DFT results

1. gas-phase reaction Ga(OtBu)3 → Ga(OH)(OtBu)2 + Me2C=CH2: transition-state theory on r2SCAN-D4//PBE0-D3(BJ) (remark: not checked against measurements) log10 k_uni (s⁻¹) in the high-pressure limit at 200 °C -9.9, log10 k_uni (s⁻¹) in the high-pressure limit at 300 °C -5.6, log10 k_uni (s⁻¹) in the high-pressure limit at 400 °C -2.5
2. gamma-InSe, I dopant on a Se site (I_Se), site 3a, first coordination shell 3 × In, average site–In distance 2.65 Å: r2SCAN+rVV10 with HSE06 band edges + a hydrogenic model with r2SCAN's band mass (remark: this method missed its lab check) (+/0) charge transition level above the VBM 1.14 eV, (+/0) charge transition level below the CBM 0.02 eV
3. gas-phase dissociative ionization e⁻ + tBuCOOH → CH3C(CH2)(CH3)C(O)OH + H⁺ + 2 e⁻, parent molecule: pivalic acid: ωB97M-V//ωB97X-D3(BJ) thermochemical reaction threshold ΔE(0 K) 17.80 eV
4. low-density amorphous InGaZnO4 (4.75 g/cm³), Ga atom (bonded to 4 O; 3.73 Å from the defect) at an O vacancy holding one H (charge -1; as H on metal; the missing O was bonded to 2 In, 1 Ga and 1 Zn; nearest metals Ga at 1.7 Å, Zn at 2.6 Å, In at 2.6 Å, In at 3.0 Å and Zn at 3.4 Å): HSE06 on r2SCAN geometries (remark: such values missed their lab check; a learned potential made the glass; it may ionize in a larger cell; metals trap two of the electrons, and in HSE06 such forms are almost never as stable as charge +1; includes a lasting rearrangement of the glass) ⁷¹Ga quadrupole coupling C_Q (eQV_zz/h) -26.7 MHz
5. amorphous Ga2O3, O atom (bonded to 3 Ga at 1.90 to 1.93 Å) (the higher in coupling of 2 such), defect-free, quenched sample 2: HSE06 on r2SCAN geometries (remark: such values missed their lab check; a learned potential made the glass) C_Q(¹⁷O) 6.55 MHz
6. clean Mo(110) surface, surface Mo atom (bonded to 10 Mo, and to O and C of the adsorbate; 0.1 Å above the adsorbate-free surface's top heavy atom) beside the adsorbed product of the step OMe* → O* + CH3* (earlier: OMe is adsorbed alone), areal coverage of 0.89 per square nanometer: PBEsol ΔSCF on r2SCAN+rVV10 geometries (remark: the product may have lower forms) Mo 3d5/2 core-level binding energy relative to EF (calibrated against one experimental peak) 227.89 eV, ΔEB(Mo 3d5/2) relative to the substrate line 0.00 eV
7. O interstitial in amorphous In-Zn-O (In:Zn = 5:1), at a site where it rests at charge 0 as a peroxide ion, with O bonded to In at 2.19 Å, In at 2.26 Å, In at 2.37 Å, and O bonded to In at 2.18 Å, Zn at 2.20 Å, In at 2.23 Å: HSE06 (relaxed in HSE06) (remark: a learned potential made the glass; not checked against measurements, and a related check on crystals missed; the RPA puts such levels lower in energy; one site in one model) (0/2-) charge transition level below the CBM 0.54 eV
8. ZrNiAl-type LaPdSn, crystal structure from r2SCAN: LAK + Boltzmann transport with a constant mean free path (remark: the same calculation in r2SCAN missed its lab check; so anisotropic that a polycrystal's value can lie far from the mean) apparent charge-carrier density from the modulus of the mean Hall constant at 295 K 0.557 ×10²² cm⁻³, carrier Hall mobility normalised to a mean free path of 1 nm at 295 K 2.38 cm²/Vs
9. molybdenite (MoS2) [P63/mmc], B dopant on a Mo site (B_Mo): DD-RSH-CAM (remark: this method missed its lab check on levels) zero-phonon transition energy for electron capture by the q = 0 defect 1.13 eV, relaxation energy E_rel (electron capture, initial charge 0) 0.05 eV, emission peak energy for radiative electron capture in charge state 0 1.08 eV, emission linewidth at 300 K for electron capture by the 0 charge state 0.12 eV
10. Cl-for-Bi substitution in a freestanding monolayer of BiOCl: r2SCAN+rVV10 (remark: not checked against measurements) neutral-state formation energy with gaseous Cl2 and solid bismuth as the reference phases 5.97 eV
11. Ru [P63/mmc], P in an interstitial position (P_i), energetically favored site, phosphorus surrounded by 6 Ru, supplied by PH3 decomposition giving off H2: r2SCAN+rVV10 on rescaled r2SCAN geometries (remark: not checked against measurements; the small cell strains the interstitial, raising its energy) solution energy without ZPE correction 3.32 eV, ZPE-corrected solution energy (ZPE from r2SCAN) 3.17 eV
12. Al [Fm-3m], Os replacing Al at the coherent twin interface with (111) twin plane, bulk site taken as the zero of energy: PBEsol on rescaled r2SCAN geometries (VASP) (remark: not checked against measurements; the reference site may not be converged) site energy ΔE in a hexagonal (ABA) stacking environment, 0.0 Å from the central plane of the planar defect 0.004 eV, E_seg (cubic stacking, 2.3 Å from the fault midplane) 0.231 eV, E_seg (cubic stacking, 4.6 Å from the fault midplane) -0.017 eV
13. amorphous Si3N4 with 4.3 NH2 and 4.3 NH per nm², reaction N-H* + Mo(NMe2)4 → N-Mo(NMe2)3* + HNMe2 (Mo(NMe2)4 = tetrakis(dimethylamido)molybdenum), 1.16 nm² cell: r2SCAN+rVV10 (remark: one patch of a glass that a learned potential made; the slab has a lower form) dTS(H–N) of the bond formed in the reaction 1.24 Å, dTS(Mo–N) of the bond formed in the reaction 2.47 Å, dTS(N–H) of the bond cleaved in the reaction 1.35 Å, dTS(Mo–N) of the bond cleaved in the reaction 2.14 Å, lower bound on the imaginary frequency along the reaction coordinate at the transition state 1003 1/cm, ZPE contribution to the energy of the transition state measured from the separated reactants -0.04 eV
14. anatase TiO2 with 2 Ga for Ti and 2 interstitial H in 8 formula units, lowest arrangement found, stress-free, space group P21, the ideal anatase cell's axes a ≤ b: LDA (remark: not checked against measurements) cell parameter a 3.700 Å, cell parameter along the b axis 3.700 Å, unit-cell edge length c 9.668 Å, formula-unit volume 33.08 Å³, largest deviation of α, β or γ from 90° 0.3 deg
15. (11-20)-cut slab of B4 (wurtzite, P63mc) GaN with 10 cationic layers and vacuum on both sides, clean slab: PBEsol on r2SCAN+rVV10 geometries (remark: not checked against measurements) surface energy per unit area (mean of both faces) 1.86 J m⁻², formation energy E_f with respect to bulk wurtzite (P63mc) 333.0 meV per cation, abs(E_vac(top face) − E_vac(bottom face)) 0.00 eV
16. In-Ga-Zn oxide (amorphous, 1:4:1 metal atomic ratio), O atom (bonded to 3 Ga at 1.85 to 1.93 Å), pristine structure from quench run 2: r2SCAN with semicore states (remark: such values missed their lab check; a learned potential made the glass) C_Q(¹⁷O) 4.37 MHz